Simulation summary

W(110)-(2×1) with 0.5 ML of O in threefold hollow sites, surface W atom (bonded to H, O and 10 W, and to S of the adsorbate; 1.1 Å below the adsorbate-free surface's top heavy atom) beside reacted EtSH (split into C2H5S (on W) and H (on W)), at a coverage of 0.88/nm² by r²SCAN+rVV10 (remark: other products may be lower) => W-H bond distance 1.84 angstrom, W-O bond distance 2.13 angstrom, minimum W–W bond length 2.68 angstrom, length of the longest tungsten–tungsten bond 3.27 angstrom, substrate–adsorbate bond distance d(W–S) 2.50 angstrom